Simulation summary

ScAgGaSn in Pmmm, no. 47 / r²SCAN (remark: metallic, and in good metals electrons carry most of the heat) / electronic thermal conductivity from the Wiedemann–Franz law at 300 K: 49 W/(m K) / B/G: 2.08 / speed of longitudinal sound waves: 4.34 km/s / v_t: 2.35 km/s / average acoustic velocity: 2.62 km/s / Θ_D: 290 K / theoretical minimum κ_L: 0.70 W/(m K)
Ca2Pd2Si in Immm / r²SCAN (remark: metallic, and in good metals electrons carry most of the heat) / electronic thermal conductivity from the Wiedemann–Franz law at 300 K: 37 W/(m K) / B/G: 2.22 / speed of longitudinal sound waves: 4.86 km/s / v_t: 2.58 km/s / average acoustic velocity: 2.88 km/s / Θ_D: 312 K / theoretical minimum κ_L: 0.74 W/(m K)